DFT results

ScAlIn2O6 (R3, #146) by SevenNet-l3i5 (machine-learned potential) => K_0 170 GPa
Ti2CSi (Pmm2, #25), (001) biaxial strain ε_∥ = +0.8%, ordered-cell indexing by DFT-PBE => average DOS within approximately ±0.4 eV of the Fermi level 0.631 states/eV per atom
wurtzite InN (P6_3mc, #186), (11-20) facet, t_film = 7.1 Å by HSEsol => ionisation energy 5.96 eV
Si2GeC (P3m1, #156) by DFT (LDA) => average DOS within approximately ±0.4 eV of the Fermi level 0.223 states/eV per atom
NbWSe4 (C2/m, #12) by DFT-PBE (remark: doubtful) => average DOS within approximately ±0.4 eV of the Fermi level 0.457 states/eV per atom
Y-123 (YBa2Cu3O7), substitutional In impurity at the Cu site (5-fold site), 8.33% In-doped by DFT-r2SCAN => length of lattice vector a 3.832 Å, b 3.907 Å, lattice parameter c 11.70 Å, mean dopant–neighbour distance over the 5 closest atoms 2.076 Å, relative change in volume per atom 1.947 %
GeSi5N8 (I-4, #82) by DFT (LDA) => calculated largest gap near E_F 3.456 eV, calculated energy gap between occupied and unoccupied states 3.456 eV
SnCdSSe (R3m, #160), isolated sheet, 1-layer by rVV10 (remark: doubtful) => electron affinity 4.68 eV
monoclinic LaTaO4 (P21/c), (001) surface, 7.6 Å film by DFT (LDA) => ionisation energy 5.95 eV
CsCl-type YAu, (110) facet, t_film = 5.1 Å by revPBE (remark: doubtful: it includes the strain energy of another functional's geometry) => surface energy σ 0.97 J m-2
PdTeSe (P3m1, #156), substitutional P impurity at the Se site, 1 out of 9 by DFT (LDA) => average DOS within approximately ±0.4 eV of the Fermi level 0.389 states/eV per atom
Ge2SSe (P2_1/m, #11), isolated sheet, 2 ML by rev-vdW-DF2 => ⟨d_NN⟩ 2.481 Å, separation of the outermost nuclei along the surface normal 7.814 Å, mean interlayer spacing ⟨d⟩ 5.257 Å
H12CrN4Cl2I (C2/m, #12), neutral Cl-site vacancy, 40-atom supercell, elemental reference states by SevenNet-l3i5 (machine-learned potential) (remark: doubtful: it relaxed to a cell whose proportions differ from the given one's by over 8%) => defect formation enthalpy ΔH_f 2.22 eV
WGeSi (I4mm, #107), (110) facet, t_film = 9.3 Å by PET-MAD-S 1.6 (machine-learned potential) => surface energy σ 1.77 J m-2
β-Ge3N4, (0001) facet, t_film = 4.6 Å by HSE06@PBE => calculated smallest direct gap 1.504 eV
Na2H6SeSO10 (P1, #1) by r²SCAN+D4 => ΔE_f -1.31 eV per atom
Ta2MoCo (Fm-3m, #225), (110) facet, t_film = 8.9 Å by DFT-PBE => surface energy σ 2.50 J m-2
Ir2PdZnB2 (Cc, #9) by PET-MAD-S 1.6 (machine-learned potential) => cell volume per atom 12.3 A^3/atom
Bi3SbS2TeSe3 (Cm, #8), isolated sheet, 2 ML by HSE06@PBE (remark: doubtful) => electron affinity 5.40 eV
wurtzite AlP (P6_3mc, #186), (10-10) facet, t_film = 6.7 Å by AM05 => electron affinity 3.77 eV
Si5CSn4 (P1) by PET-OMat-S (machine-learned potential) => cell volume per atom 23.1 A^3/atom
Al3InAsSb3 (R3m) by DFT-PBEsol => electron effective mass 0.14 m_0
LiCuZr4S8 (I-4m2, #119), neutral S-site vacancy (next to 1 Cu and 3 Zr), supercell size: 28 atoms by DFT-r2SCAN (remark: doubtful: the average over energy may be far from the value at the Fermi level itself, and can even change the other way) => average DOS within approximately ±0.4 eV of the Fermi level 0.426 states/eV per atom
Zr2CN (P-3m1, #164), (10-10) facet, t_film = 11.2 Å by PET-MAD-S 1.6 (machine-learned potential) => surface energy σ 2.56 J m-2